Simulation summary

Compound, Case, Functional, Remark, Result
an O vacancy near the interface of HfO2/SiO2 on Si(110), "0.2 Å into the amorphous SiO2 from interface 1, the upper (110) face of Si against SiO2, at a site bonded to 2 Si", TASK, one site in one model; the same calculation in HSE06 missed its lab check, effective correlation energy U (charge 0) 6.01 eV
m-HfO2, "defect pair of a Sc-on-Hf substitution and a Si-on-Hf substitution, charge -2, spin 1/2, about C1 symmetry, nucleus: O with 1 Si at 1.66 Å, 1 Hf at 2.07 Å and 1 Sc at 2.19 Å, 1.66 Å from the atom with the most spin", HSE06, -, net p spin on the atom (in its PAW sphere) 0.041 electrons
amorphous Al2O3 surface with OH at an areal density of 7.2 nm⁻², "C atom (in a molecule with no bond to the surface; bonded to 2 F and 2 C; one of 4 alike) of intact adsorbed octafluorocyclobutane, adsorbate coverage of 0.90 per nm²", r²SCAN+rVV10, "one small patch, and a learned potential made the glass; the surface is metastable, as it has a lower form; a bond of the surface opens", shortest bond length C-F 1.33 Å; longest bond length C-F 1.35 Å; bond length C-C 1.57 Å; height above the adsorbate-free surface's top heavy atom 1.7 Å
GaAs, "defect pair of As on the Ga site and a Si-on-Ga substitution, charge +1, Cs symmetry, local vibrational mode: the 3rd highest of 3", RPBE at r²SCAN's lattice, the cell may be too small, "harmonic wavenumber (64-site cell, one k-point) 369 cm-1"
gaseous InH(NMe2), name: (dimethylamido)hydridoindium, G0W0@ωB97X-D3(BJ)//ωB97X-D3(BJ), not checked against measurements, "binding energy of occupied level 7 (counted from the highest, with levels of like energy grouped) 12.9 eV; binding energy of occupied level 8 (counted from the highest, with levels of like energy grouped) 13.2 eV; binding energy of occupied level 9 (counted from the highest, with levels of like energy grouped) 13.6 eV; binding energy of occupied level 10 (counted from the highest, with levels of like energy grouped) 14.8 eV; binding energy of occupied level 11 (counted from the highest, with levels of like energy grouped) 15.2 eV; binding energy of occupied level 12 (counted from the highest, with levels of like energy grouped) 15.8 eV"
"In-Ga-Zn oxide (amorphous, 2:3:1 metal atomic ratio)", "In atom (bonded to 6 O at 2.07 to 2.27 Å), defect-free, melt-quenched sample 3", HSE06 on r²SCAN geometries, "such values missed their lab check, which had only other elements; a learned potential made the glass", quadrupole coupling C_Q of ¹¹⁵In -82 MHz
diffusion of the interstitial N in bulk RhAl, -, r2SCAN, this method missed its lab check, migration barrier 0.23 eV
P on S's site in free-standing monolayer MoS2 (2H) under 2% biaxial tension, -, r²SCAN+rVV10, not checked against measurements, formation energy when neutral (from black P and α-S) 1.91 eV
Ruddlesden-Popper Sr5Ti4O13 with 2 Sr replaced by La and 2 Ti replaced by Sc per 2 formula units, "most stable configuration found, fully relaxed (zero stress), space group P-1, RP cell axes ordered a ≤ b, single domain, clamped, 0 K", LDA, the same calculation in r2SCAN+rVV10 missed its lab check, mean static permittivity 72.6; static permittivity along a 99.4; static permittivity along b 88.3; static permittivity along c 30.0
gaseous GaMe(iPr), name: isopropyl(methyl)gallium, binary-encounter-Bethe (BEB) theory on G0W0 levels//ωB97X-D3(BJ), this method missed its lab check, peak total electron-impact ionization cross section 16.0 Å²
the reaction HfH(cyclo[CCHCHCHCH])Cl* → HfHCl* + cyclo[CCHCHCHCH]* on Hf/N-terminated HfN(100), -, harmonic transition-state theory on r²SCAN+rVV10//rev-vdW-DF2, the same calculation in rev-vdW-DF2 missed its lab check on barriers; DFT didn't follow the whole path, "log10 of the forward rate constant in s⁻¹ (200 °C) -8.5; log10 of the forward rate constant in s⁻¹ (300 °C) -4.7; log10 of the forward rate constant in s⁻¹ (400 °C) -2.1; log10 of the backward rate constant in s⁻¹ (300 °C, per site at unit coverages) 7.5"
"In-Ga-Zn oxide (amorphous, 5:1:3 metal atomic ratio)", "O atom (bonded to 2 In and 2 Zn; 3.24 Å from the defect) at an O vacancy holding one H (charge +1; as H on metal; the missing O was bonded to 1 In, 1 Ga and 1 Zn; nearest metals Ga at 1.7 Å, Zn at 1.8 Å, In at 2.3 Å, Zn at 3.4 Å and In at 3.5 Å)", LAK on r²SCAN geometries, such values missed their lab check; a learned potential made the glass, quadrupole coupling C_Q of ¹⁷O 3.62 MHz
A-La2O3, "defect pair of a N-on-O substitution and a vacancy on the La sublattice, q = +1, 4-coordinate O site, point group C1", RPBE at r²SCAN's lattice, -, mean distance from N to 2 O neighbours (for the defect's N) 1.385 Å
Sn_5 cluster on a 1T-SnS2 monolayer, not reacted with the substrate, rev-vdW-DF2, the same calculation in r2SCAN+rVV10 missed its lab check, energy of the heaped or upright form less the flat-lying form 0.28 eV
rock-salt Al0.75Sc0.25N co-doped with 2.08 at.% Mg and 2.08 at.% Zr (cation basis), "zero stress, one Al34Sc12ZrMgN48 special quasirandom structure (SQS)", r²SCAN+rVV10, not checked against measurements, lattice constant a 4.191 Å
amorphous SiO2 with 4.1 OH per nm², "band of the bend of OH bonded to Hf and Si (mixed with the Si-O stretch of O bonded to Hf and Si; one mode per cell) at the reacting site after the step O-H* + O-Hf(OH)3* → (O)2Hf(OH)2* + H2O (earlier: HfCl4 binds at O-H and loses Cl as HCl, then H2O replaces the grafted group's Cl with OH, releasing HCl (three times)), 1.5 nm² cell", PBEsol, "not checked against measurements; one small patch, and a learned potential made the glass; the product may have lower forms; rough, from few k-points", "infrared intensity (per cell, summed over both in-plane directions) 430 km/mol"